Calculated properties

According to RPBE, Cl at the coincidence interface of Ru(0001) with Si-terminated 3C-SiC(111) (one solute atom per 0.76 nm², matched at 4:3 surface cells, rotated by 30°, SiC strained by 1.4% and 1.4%) (remark: the same calculation in r2SCAN missed its lab check; an idealized interface, with no sites tried inside the SiC) has a Rice-Wang embrittlement energy per solute atom, signed negative for embrittlers and positive for cohesion enhancers, solute ending up on the Ru fracture surface of -4.21 eV.
At the GGA-PBEsol level, N at the coincidence interface of Ru(0001) with TiN(001) (one solute atom per 1.01 nm², matched at 16:11 surface cells, rotated by 4.3°, TiN strained by 3.1% and -0.2%) (remark: the same calculation in r2SCAN missed its lab check; an idealized interface, with no sites tried inside the TiN) shows a Rice-Wang embrittlement energy per solute atom, signed negative for embrittlers and positive for cohesion enhancers, solute ending up on the Ru fracture surface of -2.12 eV.
According to r²SCAN, Si segregant at the coincidence interface between Cu(111) and β-Si3N4(0001) (1 solute per 0.50 nm², 9:1 surface unit cell match, twist angle 0°, Si3N4 strain -0.3% and -0.3%) (remark: this method missed its lab check; an idealized interface, with no sites tried inside the Si3N4; the conductor would break within itself first; the fracture surfaces are metastable) has a Rice-Wang embrittlement energy per solute atom, signed negative for embrittlers and positive for cohesion enhancers, solute ending up on the Cu fracture surface of -0.16 eV and a change in work of separation per unit area (solute on the Cu fracture surface) of -0.05 J/m^2.
At the r²SCAN level, O at the coincidence interface of Ir(111) with Ta-terminated WC-type TaN(0001) (one solute atom per 1.02 nm², matched at 16:13 surface cells, rotated by 13.9°, TaN strained by 2.7% and 2.7%) (remark: this method missed its lab check; an idealized interface, with no sites tried inside the TaN; the host has moments that may be an artifact; the conductor would break within itself first) shows a Rice-Wang change in work of separation per solute atom, solute on the TaN fracture surface (negative if embrittling) of -3.05 eV and a ΔW_sep/A, solute on the TaN fracture surface of -0.48 J/m^2.
At the r²SCAN level, interstitial N at the metastable form of the coincidence interface of C54 TiSi2(001) with N-terminated wurtzite AlN(000-1) (one solute atom per 0.79 nm², matched at 4:9 surface cells, rotated by 0.1°, AlN strained by 2.5% and 1.9%, with a the shortest axis and c the longest) (remark: this method missed its lab check; an idealized interface, with no sites tried inside the AlN; the clean interface may be only metastable; the conductor would break within itself first; includes a transfer of charge that parted faces wouldn't have) shows a Rice-Wang change in work of separation per solute atom, solute on the AlN fracture surface (negative if embrittling) of 1.70 eV and a ΔW_sep/A, solute on the AlN fracture surface of 0.35 J/m^2.
According to r²SCAN, Cl segregated to the coincidence interface between Mo(110) and Ru(0001) (1 solute per 1.05 nm², 15:16 surface unit cell match, twist angle 24.7°, Ru strain 3% and 0.9%) (remark: this method missed its lab check; an idealized interface, with no sites tried inside the Ru) has a Rice-Wang embrittlement energy per solute atom, signed negative for embrittlers and positive for cohesion enhancers, solute ending up on the Ru fracture surface of -4.51 eV and a change in work of separation per unit area (solute on the Ru fracture surface) of -0.69 J/m^2.
According to RPBE, Co segregated at the Σ5 (310)[001] symmetric tilt grain boundary in fcc Cu (0.81 nm² per solute atom) (remark: only its sign in r2SCAN was checked against measurements) has a Rice-Wang ΔW_sep per solute, no solute migration to a better surface site after cleavage (< 0 embrittling) of 0.23 eV.
According to GGA-PBEsol, W substituting for Ni at the Σ3 (112)[1-10] symmetric tilt grain boundary in CsCl-type NiAl (one solute atom per 0.80 nm²) (remark: not checked against measurements) has a Rice-Wang ΔW_sep per solute, no solute migration to a better surface site after cleavage (< 0 embrittling) of 0.84 eV.
At the r²SCAN level, Cl substitution for Sc at the coincidence-lattice interface between Al3Sc(111) and O-terminated α-quartz SiO2(0001) (1 solute per 0.87 nm², 3:4 surface unit cell match, twist angle 30°, SiO2 strain 1.7% and 1.7%) (remark: this method missed its lab check; an idealized interface, with no sites tried inside the SiO2; the partner has distorted; a lower structure may exist; the conductor would break within itself first; the fracture surfaces are metastable; the bare oxygen-rich face may have a lower form) shows a Rice-Wang change in work of separation per solute atom, solute on the Al3Sc fracture surface (negative if embrittling) of -1.03 eV and a ΔW_sep/A, solute on the Al3Sc fracture surface of -0.19 J/m^2.
At the RPBE level, S substituting for Si at the coincidence interface of C54 TiSi2(001) with bcc Ta(110) (one impurity atom per 1.18 nm², supercell of 6:15 surface unit cells, 10.7° in-plane rotation, 1.6% and 0.2% strain applied to tantalum, indexed with a < b < c) (remark: the same calculation in r2SCAN missed its lab check; an idealized interface, with no sites tried inside the Ta; the conductor would break within itself first) shows a Rice-Wang embrittlement energy per solute atom, signed negative for embrittlers and positive for cohesion enhancers, solute ending up on the Ta fracture surface of -1.66 eV.
At the r²SCAN level, Si segregated at the Σ3 (111)[1-10] symmetric tilt grain boundary in fcc Ir (0.77 nm² per solute atom) (remark: only its sign was checked against measurements) shows a Rice-Wang ΔW_sep per solute, no solute migration to a better surface site after cleavage (< 0 embrittling) of -0.60 eV and a change in work of separation per area, solute retained at the site exposed by cleavage of -0.13 J/m^2.
At the r²SCAN level, interstitial B at the (112)[1-10] symmetric tilt grain boundary in C11b MoSi2 (one solute atom per 0.82 nm²) (remark: not checked against measurements) shows a free-surface minus interface segregation energy per solute atom (Rice-Wang, negative = embrittling), with the most stable site on either fracture surface of -0.67 eV, a work of separation with solute minus that without, per area (solute at the most stable site of either fracture surface) of -0.13 J/m^2 and an E(solute at its most stable site on either fracture surface) − E(solute on an interstitial site in bulk MoSi2) of -2.38 eV.
According to RPBE, Ga at the Σ5 (310)[001] symmetric tilt grain boundary in fcc Ag (one solute atom per 1.07 nm²) (remark: only its sign in r2SCAN was checked against measurements) has a free-surface minus interface segregation energy per solute atom (Rice-Wang, negative = embrittling), with the most stable site on either fracture surface of 0.10 eV.
At the GGA-PBEsol level, Ru replacing Ni at the (110) twin boundary in NiSi with the MnP structure (0.68 nm² per solute atom) (remark: not checked against measurements; the fracture surfaces are metastable) shows a free-surface minus interface segregation energy per solute atom (Rice-Wang, negative = embrittling), with the most stable site on either fracture surface of 0.18 eV.
At the RPBE level, S substituting on the Al site at the (211) twin interface in the θ phase CuAl2 (0.74 nm² per solute atom) (remark: not checked against measurements) shows a Rice-Wang ΔW_sep per solute, no solute migration to a better surface site after cleavage (< 0 embrittling) of -1.09 eV.
According to r²SCAN, Si-for-Ru substitution at the CSL interface of RuAl(110) and TiN(111) (Ti-terminated) (1 solute per 1.64 nm², 13:21 surface unit cell match, twist angle 11.3°, TiN strain 1.7% and -1.2%) (remark: this method missed its lab check; an idealized interface, with no sites tried inside the TiN; the conductor would break within itself first) has a Rice-Wang change in work of separation per solute atom, solute on the RuAl fracture surface (negative if embrittling) of -1.10 eV and a ΔW_sep/A, solute on the RuAl fracture surface of -0.11 J/m^2.